DFT results

Formula & Case & Theory & Remark & Result \\
\hline
C11b MoSi2(110) homojunction with an interfacial chlorine coverage of 11.3 atoms/nm² & bottom layer named first, in-plane close-packed directions parallel & LDA + Landauer transport & the same calculation in r2SCAN missed its lab check on sharp joins of pure metals; an idealized interface; sensitive to the cell, as the crystal has few channels & area-normalized resistance 73.2 fΩ m²; average probability of electron reflection 89.9 %; areal Landauer conductance 0.01228 ×10¹⁵ S/m² \\
the Σ83 (119)[1-10] symmetric tilt grain boundary in rock-salt TiN & - & LAK + Landauer transport & the same calculation in r2SCAN missed its lab check on pure metals' clean boundaries & area-normalized resistance 1.70 fΩ m²; average probability of electron reflection 66.2 %; areal Landauer conductance 0.3890 ×10¹⁵ S/m² \\
fcc Cu(111) / bcc Mo(110) junction & mean of 3 small samples, listed from the bottom up, matched at 10:8 surface cells, strained by up to 0.9%, each crystal's close-packed rows turned from the last one's by 6°, with about 25% of the atoms exchanged at random between the two interfacial planes & r2SCAN + Landauer transport & this method missed its lab check on sharp joins of pure metals; the mixing is imposed, and needn't be stable & area-normalized resistance 1.13 fΩ m² \\
asymmetric 72° intergranular boundary (13 -9 -4 1)/(-12 5 7 9) in Ru (hcp) & - & LAK + Landauer transport & the same calculation in r2SCAN missed its lab check & area-normalized resistance 0.786 fΩ m²; average reflection probability R for electrons incident from the (13 -9 -4 1) grain 52.5 %; average reflection probability R for electrons incident from the (-12 5 7 9) grain 57.3 %; areal Landauer conductance 0.6984 ×10¹⁵ S/m² \\